Formula; Symmetry; Case; Method; Remark; Result
amorphous mixed oxide of indium, gallium and zinc in the atomic proportions 1:2:1; -; "O atom (bonded to 2 In, 1 Ga and 1 Zn; 2.85 Å from the defect) at interstitial H (charge -1; as H on metal; nearest metals Zn at 1.6 Å, In at 2.2 Å, Ga at 2.2 Å, Ga at 3.3 Å and Zn at 3.6 Å)"; DFT-r2SCAN; "such values missed their lab check; a learned potential made the glass; usually not the lowest form at this charge; includes a lasting rearrangement of the glass; the sign means little, as η is near 1"; "quadrupole coupling C_Q of ¹⁷O -2.51 MHz; field-gradient asymmetry η 0.97"
gaseous ZrCl4(NH3); -; name: amminetetrachlorozirconium; ωB97X-D3(BJ); -; "shortest Zr-Cl distance (center to ligand) 2.338 Å; longest Zr-Cl distance (center to ligand) 2.350 Å; Zr-N distance 2.412 Å; smallest Cl-Zr-Cl angle 99 degrees; largest Cl-Zr-Cl angle 118 degrees; smallest Cl-Zr-N angle 81 degrees"
bixbyite In2O3; Ia-3; Be on In's site, C2-symmetric In site, charge -1, Be relaxed off the site; DFT-r2SCAN; -; "on-site force constant of Be (softest direction) 7.4 eV/Å²; on-site force constant of Be (intermediate direction) 13.2 eV/Å²; on-site force constant of Be (stiffest direction) 15.5 eV/Å²"
Al(acac) adsorbed on Rh(111); -; acac: acetylacetonate; rev-vdW-DF2; this method missed its lab check; formation energy (against Al(s), CH4(g), H2O(g) and H2(g)) 1.77 eV